Simulation summary

Ca2Zn3CdSe4Te2 [P1]
functional: LDA
remark: doubtful: it includes the strain energy of another functional's geometry
formation energy from the elements: -0.9 eV atom⁻¹

tetragonal Co-Ni-Al compound CoNi₂Al₃ [P4/mmm]
functional: MS-PBEl
formation energy from the elements: -0.7 eV atom⁻¹

monoclinic ordered Mg₀.₂₅Zn₀.₇₅S₀.₂₅Se₀.₇₅ [Cm]
functional: HSE06
formation energy from the elements: -1.0 eV atom⁻¹

AlB2N2P [I-4m2]
functional: PBEsol
formation energy from the elements: -0.7 eV atom⁻¹

tetragonal Ir-Rh compound IrRh₃ [P4/mmm]
functional: MS2
remark: doubtful: it includes the strain energy of another functional's geometry
formation energy from the elements: 0.0 eV atom⁻¹

rhombohedral Sc-Pt compound Sc₄Pt₃ [R3̄m]
functional: PBEsol
formation energy from the elements: -1.1 eV atom⁻¹

CsAlBiH [P3m1]
functional: RPA@r2SCAN
formation energy from the elements: -0.4 eV atom⁻¹

tetragonal Ba₂CrSbSO₅ [I4mm]
functional: HSE06
formation energy from the elements: -2.0 eV atom⁻¹

triclinic Ag₂TlBiI₄Br₂ [P1]
functional: r2SCAN
formation energy from the elements: -0.7 eV atom⁻¹

Cs2LiAlCl6 [P-3m1]
functional: PET-OMat-S (machine-learned potential)
formation energy from the elements: -2.0 eV atom⁻¹

In3Al3As4Sb2 [Cm]
functional: PET-OMat-S (machine-learned potential)
formation energy from the elements: -0.2 eV atom⁻¹

Heusler MnCo₂Sb [Fm3̄m]
functional: SevenNet-l3i5 (machine-learned potential)
formation energy from the elements: -0.1 eV atom⁻¹